Within HSE06, Al3GaP3N (space group Pmm2, No. 25) (remark: doubtful: it includes the strain energy of another functional's geometry) is found to have an E_f of -0.7 eV atom⁻¹.
Sn4RuP4 (space group P1, No. 1) was studied in r2SCAN, where its E_f equals -0.2 eV atom⁻¹.
Zn3Cd3S2Se4 (space group P3m1, No. 156) was studied in LDA, where its E_f equals -0.6 eV atom⁻¹.
Ba3Fe2PbO9 (space group P-3m1) was studied in r2SCAN+rVV10 (remark: not the ground state), where its E_f equals -2.2 eV atom⁻¹.
Au4PdIn (space group C2/m) was studied in PBEsol, where its E_f equals -0.2 eV atom⁻¹.
Within PET-OMat-S (machine-learned potential), NiCaAsN (space group P4/nmm, No. 129) is found to have an E_f of -0.7 eV atom⁻¹.
ordered Ni5Sn0.5Ge0.5 (space group C2/m, No. 12) was studied in HSE06 (remark: doubtful: it relaxed to a cell whose proportions differ from the given one's by over 8%), where its E_f equals -0.2 eV atom⁻¹.
Sc2YMgO (space group P4/mmm, No. 123) was studied in MACE-MPA-0 (machine-learned potential), where its E_f equals -1.3 eV atom⁻¹.
cubic antiperovskite Sr3GeO (space group Pm-3m, No. 221) was studied in r2SCAN+D3(BJ), where its E_f equals -1.6 eV atom⁻¹.
Al4BAs3P2 (space group R3m) was studied in N12 (remark: doubtful: it includes the strain energy of another functional's geometry), where its E_f equals -0.2 eV atom⁻¹.
Within MACE-MPA-0 (machine-learned potential), Pb7Y4Ge (space group Cm, No. 8) is found to have an E_f of -0.4 eV atom⁻¹.
Within PBEsol, ordered V5In0.5Ga0.5 (space group C2/m, No. 12) is found to have an E_f of 0.0 eV atom⁻¹.